SrNb₂O₄ [Pbcm, No. 57] by r2SCAN -> energy of a vacancy of O in a face 5.46 eV
orthorhombic Cr₂Mo₃O₁₂ by r²SCAN+U -> energy of a vacancy of O in a face 3.78 eV
CaZrV₂O₈ [I-4m2, No. 119] by r2SCAN -> energy of a vacancy of O in a face 3.80 eV
γ-Ti₃O₅ [C2/c, No. 15] by r²SCAN+U -> energy of a vacancy of O in a face 4.45 eV
MgMnO3 [R-3], element: O, face: (0 1 2) by r2SCAN -> energy of a vacancy of O in a face 2.87 eV
Y₂V₃O₉ [P2₁, No. 4] by r²SCAN+U -> energy of a vacancy of O in a face 3.51 eV
BaCoTeO₆ [P312, No. 149], element: O, face: (0 0 1) by r²SCAN+U -> energy of a vacancy of O in a face 0.92 eV
KCrUO₆(NO₃) [P2₁/c, No. 14] by r2SCAN -> energy of a vacancy of O in a face 1.19 eV
InWO₄ [Cmmm, No. 65] by r²SCAN+U -> energy of a vacancy of O in a face 4.19 eV
Ca3MoO6 [P21/c], element: O by r2SCAN -> energy of a vacancy of O in a face 4.15 eV
CaLaGa₃O₇ [P2₁, No. 4] by r2SCAN -> energy of a vacancy of O in a face 3.21 eV
SnMo5O8 [P21/c] by r²SCAN+U -> energy of a vacancy of O in a face 3.75 eV
MgMnSi2O6 [C2/c] by r²SCAN+U -> energy of a vacancy of O in a face 5.46 eV
KGdMo2O8 [P-1] by r²SCAN+U -> energy of a vacancy of O in a face 3.66 eV
NaMgBO₃ [C2/c, No. 15] by r2SCAN -> energy of a vacancy of O in a face 6.04 eV
V₃MoO₆ [R3, No. 146], element: O, u: Mo 1.3 by r²SCAN+U with 1.3 eV on Mo -> energy of a vacancy of O in a face 5.18 eV
NaV₂O₄ [C2/c, No. 15] by r²SCAN+U -> energy of a vacancy of O in a face 4.57 eV
BaZnO₂ [P3₁21, No. 152] by r2SCAN -> energy of a vacancy of O in a face 3.60 eV
Ga₄V₂O₉ [P-3c1, No. 165] by r²SCAN+U -> energy of a vacancy of O in a face 3.84 eV
LiU₃O₈ [Amm2, No. 38] by r2SCAN -> energy of a vacancy of O in a face 3.98 eV
ErMn₂O₅ [Pbam, No. 55] by r2SCAN -> energy of a vacancy of O in a face 3.02 eV
Y5W2O12 [C2/m] by r²SCAN+U -> energy of a vacancy of O in a face 5.13 eV
Li2Ni3AlO6 [C2] by r2SCAN -> energy of a vacancy of O in a face 2.73 eV
spinel MgCr₂O₄, element: O, u: Cr 3.5 by r²SCAN+U with 3.5 eV on Cr -> energy of a vacancy of O in a face 5.11 eV